Simulation summary

abstraction WCl<sub>6</sub>(g) + H(g) → WCl<sub>5</sub>(g) + HCl(g); transition-state theory with Eckart tunneling on PBE0-D3(BJ)//ωB97X-D3(BJ) (remark: not checked against measurements; a lower saddle may exist; strong spin-orbit coupling is left out); log10 k<sub>HPL</sub> at 100 °C (k in cm³/molecule/s) -9.4; log10 k<sub>HPL</sub> at 200 °C (k in cm³/molecule/s) -9.3; log10 k<sub>HPL</sub> at 300 °C (k in cm³/molecule/s) -9.3; log10 k<sub>HPL</sub> at 400 °C (k in cm³/molecule/s) -9.3
TlLi<sub>3</sub> (Fm-3m), r2SCAN structure; r2SCAN + Boltzmann transport with a constant mean free path (remark: this method missed its lab check); Hall carrier density at 295 K from the absolute value of the average Hall coefficient 10.1 ×10²² cm⁻³; Hall mobility per nanometre of carrier mean free path (T = 295 K) 0.600 cm2/V·s
Ga-doped wurtzite Al<sub>0.83</sub>Sc<sub>0.17</sub>N with Ga on 50% of cation sites, stress-free, one quasi-random Ga24Al16Sc8N48 cell, single domain; DFT-r2SCAN (remark: not checked against measurements); piezoelectric stress coefficient e<sub>33</sub> 1.35 C m⁻²; piezoelectric stress coefficient e<sub>31</sub> -0.54 C m⁻²; piezoelectric stress coefficient e<sub>15</sub> -0.28 C m⁻²; piezoelectric modulus e<sub>31</sub>,f of a laterally clamped film -1.04 C m⁻²
hexagonal GaN, complex of boron substituting for gallium and boron substituting for gallium, charge +1, spin 1/2, about C1 symmetry, nucleus: Ga with 4 N at 1.94 to 2.00 Å, 3.26 Å from the atom with the most spin; DD-PBE0 on HSE06 geometries (remark: the isotropic part lacks core polarization); A<sub>iso</sub>(⁶⁹Ga) -9.29 MHz; Ga-69 dipolar hyperfine constant A<sub>dip</sub> (A∥ = A<sub>iso</sub> + 2A_dip) 0.65 MHz
amorphous multicomponent oxide with In, Ga and Zn cations in a mole ratio of 1:1:4, Zn atom (bonded to 4 O at 1.93 to 2.12 Å), defect-free, quenched sample 2; DFT-r2SCAN (remark: such values missed their lab check; a learned potential made the glass; the sign means little, as η is near 1); ⁶⁷Zn quadrupolar coupling constant C_Q -19.3 MHz; η (EFG) 1
the aqueous cleavage of the Si-N bond of SiF3-NHSiH3 (a cluster model of silicon nitride) by H3PO4 with H3O⁺, 3 further explicit waters, etchant at 1 mol/L, its parts already together, associative path; LC-ωPBE-D3(BJ)/SMD//B3LYP-D4 (remark: this method missed its lab check); G<sub>TS4</sub> − ΣG(isolated reactants) at 25 °C (cleavage of the Si–N bond and transfer of H) 13.4 kJ/mol; Gibbs free energy of the product complex relative to the separated reactants at 25 °C -46.1 kJ/mol
YAG (Y3Al5O12) (Ia-3d), Na on Al's site, on the 16a site with 6 O neighbours at a mean 1.92 Å; DFT-r2SCAN; Q<sub>Bader</sub>(Na), q = 0 0.85 e; Q<sub>Bader</sub>(Na), q = -2 0.85 e
single gas-phase pair of neutral O and Au atoms, lowest electronic state found, relative to the separate atoms; scalar-relativistic ωB97M-V (remark: not checked against measurements); E<sub>int</sub> at R = 0.5 Å 963.1 eV; E<sub>int</sub> at R = 0.6 Å 525.3 eV; E<sub>int</sub> at R = 0.7 Å 295.3 eV; E<sub>int</sub> at R = 0.8 Å 171.8 eV; E<sub>int</sub> at R = 0.9 Å 102.1 eV; E<sub>int</sub> at R = 1 Å 60.75 eV